{"formula": "Ni₂AuGa", "sg": "P4/mmm", "case": "neutral Au vacancy (V_Au), relative to the pure elements, supercell of 32 atoms", "xc": "DFT (r2SCAN)", "formation enthalpy [eV]": 1.6}
{"formula": "Y₈As₄PSe₃", "sg": "R3̄m", "case": "neutral As vacancy (V_As) (site 2 of 2), relative to the pure elements, supercell of 32 atoms", "xc": "hybrid DFT (HSE06)", "remark": "doubtful: it includes the strain energy of another functional's geometry", "formation enthalpy [eV]": 4.3}
{"formula": "Ba₂IrAgN", "sg": "P4/mmm", "case": "neutral Ba vacancy (V_Ba), relative to the pure elements, supercell of 30 atoms", "xc": "DFT (PBEsol)", "formation enthalpy [eV]": 2.7}
{"formula": "NbWMo₂Se₈", "sg": "Cm", "case": "neutral Se vacancy (V_Se) (site 4 of 8), relative to the pure elements, supercell of 24 atoms", "xc": "PET-OMat-S (machine-learned potential)", "remark": "doubtful: it includes the strain energy of another functional's geometry", "formation enthalpy [eV]": 3.1}
{"formula": "Ba₂AuGa₃Ge₄", "sg": "P4̄m2", "case": "neutral antisite Au on the Ga sublattice (Au_Ga) (5-fold site), relative to the pure elements, supercell of 40 atoms", "xc": "SCAN+rVV10", "remark": "doubtful: it includes the strain energy of another functional's geometry", "formation enthalpy [eV]": -0.9}
{"formula": "CaAu₆Zn₆", "sg": "C2/m", "case": "neutral Zn vacancy (V_Zn) (site 1 of 2), relative to the pure elements, supercell of 26 atoms", "xc": "DFT-LDA", "remark": "doubtful: it includes the strain energy of another functional's geometry", "formation enthalpy [eV]": 1.9}
{"formula": "KZrF5", "sg": "Immm", "case": "neutral O interstitial, 28-atom cell, from the pure elements", "xc": "DFT (PBEsol)", "remark": "doubtful", "formation enthalpy [eV]": 2.2}
{"formula": "Ta₂MoRh₉", "sg": "P4/mmm", "case": "neutral Ta vacancy (V_Ta), relative to the pure elements, supercell of 48 atoms", "xc": "hybrid DFT (HSE06)", "remark": "doubtful: it includes the strain energy of another functional's geometry", "formation enthalpy [eV]": 4.6}